DFT results

r2SCAN meta-GGA gives TiV5Au2 (P-4m2) an ω_p of 2.34 eV, a Fermi velocity v_F (rms) of 1.84 ×10⁵ m/s, a bulk resistivity × electron mean free path of 18.2 ×10⁻¹⁶ Ω m², a minimum unscreened plasma frequency of 2.21 eV, an ω_p,max of 2.60 eV and a ρλ product along the best axis of 15.6 ×10⁻¹⁶ Ω m². r2SCAN meta-GGA predicts that hexagonal ZnZr₄GeC₂ (P6̄m2, hexagonal) has an ω_p of 3.43 eV, a Fermi velocity v_F (rms) of 3.87 ×10⁵ m/s, a bulk resistivity × electron mean free path of 19.3 ×10⁻¹⁶ Ω m², a minimum unscreened plasma frequency of 1.21 eV, an ω_p,max of 4.11 eV and a ρλ product along the best axis of 13.9 ×10⁻¹⁶ Ω m². r2SCAN meta-GGA gives Sr2Pd6BiP (Pmmn) an ω_p of 3.11 eV, a Fermi velocity v_F (rms) of 5.46 ×10⁵ m/s, a bulk resistivity × electron mean free path of 29.8 ×10⁻¹⁶ Ω m², a minimum unscreened plasma frequency of 1.63 eV, an ω_p,max of 3.66 eV and a ρλ product along the best axis of 21.5 ×10⁻¹⁶ Ω m². r2SCAN meta-GGA predicts that La5Ru3 (P-1) has an ω_p of 2.02 eV, a Fermi velocity v_F (rms) of 2.37 ×10⁵ m/s, a bulk resistivity × electron mean free path of 30.8 ×10⁻¹⁶ Ω m², a minimum unscreened plasma frequency of 1.87 eV, an ω_p,max of 2.11 eV and a ρλ product along the best axis of 28.2 ×10⁻¹⁶ Ω m². r2SCAN meta-GGA gives hexagonal Pd₆LaCa (P6̄m2, hexagonal) an ω_p of 3.65 eV, a Fermi velocity v_F (rms) of 4.97 ×10⁵ m/s, a bulk resistivity × electron mean free path of 20.6 ×10⁻¹⁶ Ω m², a minimum unscreened plasma frequency of 3.53 eV, an ω_p,max of 3.88 eV and a ρλ product along the best axis of 16.6 ×10⁻¹⁶ Ω m². r2SCAN meta-GGA gives orthorhombic BiSnTi₆ (Amm2, orthorhombic) an ω_p of 1.66 eV, a Fermi velocity v_F (rms) of 1.86 ×10⁵ m/s, a bulk resistivity × electron mean free path of 36.2 ×10⁻¹⁶ Ω m², a minimum unscreened plasma frequency of 1.50 eV, an ω_p,max of 1.76 eV and a ρλ product along the best axis of 34.6 ×10⁻¹⁶ Ω m². r2SCAN meta-GGA predicts that monoclinic PdLaGe₃ (P2/m, monoclinic) has an ω_p of 3.71 eV, a Fermi velocity v_F (rms) of 5.92 ×10⁵ m/s, a bulk resistivity × electron mean free path of 23.0 ×10⁻¹⁶ Ω m², a minimum unscreened plasma frequency of 2.26 eV, an ω_p,max of 4.40 eV and a ρλ product along the best axis of 17.4 ×10⁻¹⁶ Ω m². r2SCAN meta-GGA gives LaCu5Au7 (Imm2) an ω_p of 4.54 eV, a Fermi velocity v_F (rms) of 6.84 ×10⁵ m/s, a bulk resistivity × electron mean free path of 17.2 ×10⁻¹⁶ Ω m², a minimum unscreened plasma frequency of 3.84 eV, an ω_p,max of 4.96 eV and a ρλ product along the best axis of 15.3 ×10⁻¹⁶ Ω m². r²SCAN+rVV10 predicts that monoclinic BiLa₆P₂S₃ (C2/m, monoclinic) has an ω_p of 3.18 eV, a Fermi velocity v_F (rms) of 5.33 ×10⁵ m/s, a bulk resistivity × electron mean free path of 27.4 ×10⁻¹⁶ Ω m², a minimum unscreened plasma frequency of 2.70 eV, an ω_p,max of 3.61 eV and a ρλ product along the best axis of 22.5 ×10⁻¹⁶ Ω m². r²SCAN+rVV10 predicts that monoclinic Pu₂PaNa₃Se₆ (C2/m, monoclinic) has an ω_p of 0.51 eV, a Fermi velocity v_F (rms) of 0.57 ×10⁵ m/s, a bulk resistivity × electron mean free path of 121 ×10⁻¹⁶ Ω m², a minimum unscreened plasma frequency of 0.22 eV, an ω_p,max of 0.69 eV and a ρλ product along the best axis of 71.9 ×10⁻¹⁶ Ω m². r2SCAN meta-GGA predicts that SrMg2Zn3 (Cmcm) has an ω_p of 4.07 eV, a Fermi velocity v_F (rms) of 5.99 ×10⁵ m/s, a bulk resistivity × electron mean free path of 19.2 ×10⁻¹⁶ Ω m², a minimum unscreened plasma frequency of 3.76 eV, an ω_p,max of 4.31 eV and a ρλ product along the best axis of 16.9 ×10⁻¹⁶ Ω m². r²SCAN+rVV10 predicts that orthorhombic RhBaS₂ (Cmcm, orthorhombic) has an ω_p of 2.06 eV, a Fermi velocity v_F (rms) of 2.98 ×10⁵ m/s, a bulk resistivity × electron mean free path of 39.6 ×10⁻¹⁶ Ω m², a minimum unscreened plasma frequency of 0.92 eV, an ω_p,max of 3.23 eV and a ρλ product along the best axis of 18.7 ×10⁻¹⁶ Ω m².